Simulation summary

With DD-PBE0, we obtain for interstitial oxygen in amorphous indium gallium zinc oxide (In:Ga:Zn = 10:1:1) (electron chemical potential at the CBM, ½O2 as the reservoir) (remark: a learned potential made the glass; not checked against measurements, and a related check on crystals missed) a root-mean-square deviation of the formation energy from its site average, charge 0 of 0.18 eV and a root-mean-square deviation of the formation energy from its site average, charge -2 of 0.36 eV.
Calculations on the FeI(CO)4 + I channel of gas-phase FeI2(CO)4 dissociation with PBE0-D3(BJ)//ωB97X-D3(BJ) (remark: not checked against measurements) yield a bond dissociation energy at 0 K of 1.58 eV.
Calculations on Al(CH3CH(CH2)CH3)2I/Al3Ta(110) (Al-terminated) with optB88-vdW//rev-vdW-DF2 (remark: the same calculation in rev-vdW-DF2 missed its lab check; some starts fell apart, so it may be short-lived) yield an adsorption energy E_ads (negative = bound) of -1.72 eV and a formation energy taking Al(s), CH4(g), HI(g) and H2(g) as the reference states of 2.16 eV.
Calculations on the recoil ejection of SiF3 from the surface of H-terminated Si(111) (one H per surface Si) after addition of 5.2 HF per nm² (one run with SiF3 recoiling as a unit at an initial 6.271 eV along the outward normal, bound to the surface by 1 Si–Si bond, its Si starting 1.13 Å below the uppermost atom, 1.15 nm² supercell at 0 K) with r2SCAN molecular dynamics yield a maximum attractive force on the departing SiF3 of 2.21 eV/Å, a SiF3 height relative to its initial position at maximum force of 2.55 angstrom, an angle of departure from the surface normal as the recoiling SiF3(SiH2) comes clear of 52 degrees, a lateral kinetic energy of SiF3(SiH2) as it clears the surface of 0.54 eV, a KE_rot + KE_vib of SiF3(SiH2) as it clears the surface of 0.46 eV and a lattice kinetic energy as the departing SiF3(SiH2) clears the slab of 0.49 eV.
Calculations on the reaction Ru(CH3)* + H* → Ru* + CH4* on Ru(0001) with harmonic transition-state theory on rev-vdW-DF2 (remark: this method missed its lab check on barriers; only an estimate, as no saddle converged) yield a log10(kf/s⁻¹) at 200 °C, per site at unit coverages of 3.8, a log10(kf/s⁻¹) at 300 °C, per site at unit coverages of 5.4, a log10(kf/s⁻¹) at 400 °C, per site at unit coverages of 6.5 and a log10 of the reverse reaction rate per site in s⁻¹ at unit coverages and 300 °C of 8.2.
With DD-PBE0 on HSE06 geometries, we obtain for the (N(i)–As(Si)) defect complex in 4H-SiC (4H polytype, charge +1, spin 1/2, on the quasi-cubic site of Si, about C1 symmetry, nucleus: C with 1 N at 1.35 Å, 1 Si at 1.80 Å and 1 As at 1.84 Å, with the most spin) a ¹³C Fermi contact term a of 67.0 MHz, a ¹³C anisotropic hyperfine parameter b (A∥ = a + 2b) of 64.8 MHz and a spin-up minus spin-down electron count in the atom's Voronoi cell of 0.651 electrons.
With r²SCAN, we obtain for an O atom (bonded to 1 Ga and 2 Zn; 3.62 Å from the defect) at interstitial H (charge -1; as a hydroxyl; nearest metals Zn at 2.3 Å, Zn at 2.4 Å, Ga at 2.4 Å, Zn at 2.7 Å and Zn at 2.9 Å) in amorphous multicomponent oxide with In, Ga and Zn cations in a mole ratio of 1:3:6 (remark: such values missed their lab check; a learned potential made the glass; metals trap two of the electrons, and in HSE06 such forms are almost never as stable as charge +1) a ¹⁷O C_Q of 5.62 MHz and a quadrupolar asymmetry of 0.38.
With r²SCAN, we obtain for an O atom (bonded to 3 In and 1 Zn at 2.01 to 2.32 Å) in amorphous multicomponent oxide with In, Ga and Zn cations in a mole ratio of 5:1:3 (undefected host, quenched structure no. 2) (remark: such values missed their lab check; a learned potential made the glass) a ¹⁷O C_Q of -1.29 MHz and a quadrupolar asymmetry of 0.72.
With r2SCAN-D4//ωB97X-D3(BJ), we obtain for O-atom loss on electron ionization of gaseous ZrOF (products: ZrF⁺ + O + 2 e⁻) (remark: not checked against measurements) an Eth (thermochemical, 0 K) of 14.52 eV.
With r²SCAN, we obtain for an In atom (bonded to 5 O; 3.94 Å from the defect) at interstitial H (charge -1; as H on metal; nearest metals Ga at 1.6 Å, Zn at 2.1 Å, Ga at 3.2 Å, Zn at 3.4 Å and In at 3.7 Å) in amorphous InGaZnO4 with a low mass density of 4.75 g cm⁻³ (remark: not checked against measurements; a learned potential made the glass; usually not the lowest form at this charge; without the cell's charged background, about 0.2 eV higher per unit of positive charge; with the core hole its sign may differ) an initial-state In 1s core-level shift (CLS) from the mean In binding energy in the defect-free film of -0.87 eV and a defect-induced initial-state shift in the In 1s binding energy of the same atom of -0.15 eV.
With ωB97M-V/C-PCM//B3LYP-D4 with no outer waters, we obtain for the reaction [Ru(H2O)6]³⁺ + C6H5N3 ⇌ [Ru(C6H5N3)(H2O)5]³⁺ + H2O in aqueous solution (ligand, in any protonation state: benzotriazole) (remark: the same calculation in ωB97M-V/SMD missed its lab check) a log10 K_assoc at T = 25 °C of 9.9.
Calculations on electron-impact ion-pair formation from gas-phase SiH3(NCO) giving SiH2(NCO)⁺ and H⁻ with B2GP-PLYP-D3(BJ)//ωB97X-D3(BJ) (remark: not checked against measurements) yield an Eth (thermochemical, 0 K) of 10.84 eV.
Calculations on Sn-alloyed polar Pca2₁ HfO2 with Sn on 6.25% of cation sites ((111) film, biaxial strain ε = +2%, one quasi-random cation arrangement in a Hf30Sn2O64 cell) with HSE06 on r2SCAN+rVV10 geometries (remark: not checked against measurements) yield a calculated energy gap (counting any defect levels) of 5.58 eV.
Calculations on tricarbonyl(cycloheptatriene)molybdenum adsorbed on a full inhibitor layer of trimethoxy(propyl)silane (bound by Si(nPr)(OMe)3 + H* → SiC5H13O2* + CH4O; 2.8 per nm²) on amorphous SiO2 film surface with an areal OH density of 4.1/nm² (10 Pa gas pressure, 1.45 nm² cell) with transition-state theory on optB88-vdW//r2SCAN+rVV10 (remark: not checked against measurements; one patch of a glass that a learned potential made; the slab has a lower form; with estimated vibrations) yield a lg θeq for molecular adsorption at 250 °C, with no reactions considered of -7.2.
With GGA-PBEsol, we obtain for wz-ZnO alloyed with S at an anion fraction of 2.08% (Zn48O47S supercell, zero stress) (remark: the same calculation in r2SCAN+rVV10 missed its lab check) an electronic dielectric constant in the basal plane of 5.31 and an εzz^∞ (z ∥ c) of 5.37.
Calculations on the (Va(O)–Ga(Hf)) defect complex in monoclinic HfZrO4 (Pc) (polar orthorhombic phase, Hf and Zr in alternate (001) planes, charge +1, on the O site with 2 Hf at 2.04 to 2.14 Å and 1 Zr at 2.17 Å, atom: Ga with 6 O at 1.89 to 2.46 Å, part of the defect) with r²SCAN yield a QTAIM atomic charge of Ga in the ground state of 1.96 e.
Calculations on gaseous IrHCl3⁻ (singlet, anion of: trichlorohydridoiridium) with ωB97X-D3(BJ) yield a Hirshfeld charge on Ir of 0.11 e, a Hirshfeld charge on H of -0.02 e, a lowest Hirshfeld partial charge on any Cl atom of -0.40 e and a most positive Cl net atomic charge by Hirshfeld partitioning of -0.28 e.
With r2SCAN with half a core hole, we obtain for an O atom (neighbours Ga at 1.82 Å (which has 4 O), Ga at 1.89 Å (4 O), Ga at 2.11 Å (5 O); 2.31 Å from the defect) at an O vacancy (charge +2; the missing O was bonded to 4 Ga; nearest metals Ga at 2.1 Å, Ga at 2.2 Å, Ga at 2.3 Å, Ga at 2.4 Å and Ga at 3.3 Å) in a-Ga2O3 (remark: such values missed their lab check; a learned potential made the glass) a change in oxygen K-edge X-ray absorption onset energy from that of the same atom without the defect of -0.08 eV and a defect-induced shift of the same atom's O K-edge absorption centroid of -0.50 eV.
With PBE0-D3(BJ)/SMD//B3LYP-D4 with no outer waters, we obtain for the aqueous-phase addition reaction [SiO2(OH)2]²⁻ + C2H2O4 → [Si(C2O4)(OH)4]²⁻ (ligand, in any protonation state: oxalate) (remark: not checked against measurements, and ωB97M-V/SMD's mean absolute error on binding constants is 8.1 log units) a log_10 K (25 °C) of 21.4.
With r2SCAN+rVV10, we obtain for a t-HfO2 (112) slab in vacuum (P42/nmc, 7 cation layers) (indexed with a = 3.6 Å, b = 3.6 Å, c = 5.2 Å, no adsorbates) (remark: not checked against measurements; the film left that phase as it relaxed, and what it became depends on the search) a mean M–(μ_2-O) bond distance on the face with the higher vacuum energy level of 2.00 angstrom, an average Bader charge of O bonded to 2 cations at the surface with the higher vacuum level of -1.26 e, a mean M–(μ_3-O) bond distance on the face with the higher vacuum energy level of 2.10 angstrom and an average Bader charge of O bonded to 3 cations at the surface with the higher vacuum level of -1.31 e.
With r2SCAN+rVV10 on rescaled rev-vdW-DF2 geometries, we obtain for an interstitial O atom beneath the Rh(111) surface (3 O* per cell, areal density 5.3 nm⁻², weakest-binding one moved to its minimum-energy site 2.15–4.3 Å under the surface, other O* staying adsorbed) (remark: the same calculation in rev-vdW-DF2 missed its lab check on pure metals; the slab may have a lower magnetic state) an E − E(O on surface) of 3.01 eV.
With r2SCAN+rVV10, we obtain for HBr adsorbed on bare β-Mo2N(001) (coverage 0.69 per nm², intact) (remark: the surface is metastable, as it has a lower form; at best metastable, as a reacted form is lower in r2SCAN+rVV10) a net charge of the adsorbed species by Bader partitioning of -0.04 e and a ΔΦ of -0.27 eV.
With ωB97M-V//r2SCAN+rVV10, we obtain for the reaction O-H* + Hf(NMe2)4 → O-Hf(NMe2)3* + HNMe2 (Hf(NMe2)4 = tetrakis(dimethylamido)hafnium) at a full inhibitor layer of aniline (bound by aniline + OH* → C6H6N* + H2O; 2.3 per nm²), less one molecule per cell, on hydroxylated m-ZrO2(-111), bridging OH coverage 4.5 nm⁻² (surface cell area 1.33 nm²) (remark: not checked against measurements; other bonds change too) an apparent barrier (transition state vs. separated reactants) of -2.30 eV, an ETS(inhibited) − ETS(uninhibited), each at its best site of 0.33 eV, a reaction energy before product desorption, relative to the separated reactants of -2.44 eV and a reaction energy including product desorption, relative to the separated reactants of -2.57 eV.
Calculations on a shorted capacitor of polar (Pca21) HfO2 (001) between N-ended MoN(0001) electrodes (8 cation planes thick, NiAs-type MoN strained to fit the film, abrupt single-domain model, polarization counted from cubic fluorite, polarity named as it started, at the interface that the polarization points toward) with r2SCAN+rVV10 (remark: not checked against measurements; the electrode is strained by up to 5.7%; the film didn't stay uniform, so its phase and any polarization are only the starting ones; an electrode reconstructed; the film reconstructed here) yield an interfacial separation (outermost film cations to first electrode plane) of 1.95 angstrom, a buckling of the interfacial electrode plane of 0.21 angstrom, a Bader charge per unit area of the electrode half nearer the interface of -4.10 e/nm², a mean Bader charge on the outermost oxygen atoms of the film of -1.24 e and a signed distance from the film's outermost cation plane to its outermost oxygen atom (outward positive) of 0.18 angstrom.